We ran r2SCAN meta-GGA on Ga5NP3As (R3m, #160) and found that its calculated band gap is 0.0 eV.
We ran HSE06 hybrid DFT on a (100) film of Y4Ru3Ni (about 7 Å thick ({110} on the underlying cubic axes), with Pd for the outermost Ni) and found that its calculated band gap is 0.0 eV.
When Mn3Fe5 (R-3m) is calculated with PBEsol+DMFT (remark: not the ground state), the calculated band gap is 0.0 eV.
We ran rMS-RPBEl on a two-dimensional crystal of monoclinic VTe2 (2-layer) and found that its calculated band gap is 0.0 eV.
When HgMg3Te4 (Cm, #8) is calculated with HSEsol, the calculated band gap is 1.4 eV.
When a two-dimensional crystal of FeMoO4Cl (P4/nmm, #129) (layer number N = 1) is calculated with PBEsol+SOC (remark: not the ground state), the calculated band gap is 0.7 eV.
We ran WC on the (010) face of Cs2SrZn2Se4 (C2/m, #12) (6.3 Å thick film) and found that its calculated band gap is 0.8 eV.
When the (010) surface of K2BeO2 (P21/c) (8.6 Å film) is calculated with HSE06 hybrid DFT, the calculated band gap is 3.0 eV.